With DFT (r2SCAN), we obtain for the (001) face of Pd₂Ni in I4/mmm (5.4 Å slab) an electronic density of states near the Fermi level (within about 0.2 eV) of 1.052 states/eV per atom, a DOS spin polarization near EF of -67.41 % and a max. atomic spin moment ms of 1.089 μ_B.
With DFT (r2SCAN), we obtain for the (101) face of Sc₃Co₂Zn in P4/mmm (11.8 Å slab) an electronic density of states near the Fermi level (within about 0.2 eV) of 0.794 states/eV per atom.
Calculations on the (11-20) face of BaLaPd₂P₂ in P-3m1 (10.5 Å slab) with DFT (r2SCAN) yield an electronic density of states near the Fermi level (within about 0.2 eV) of 0.457 states/eV per atom.
Calculations on InSb₂Se in R3m with OFR2 yield an electronic density of states near the Fermi level (within about 0.2 eV) of 0.404 states/eV per atom and a mean Fermi speed of 5.765 10⁵ m/s.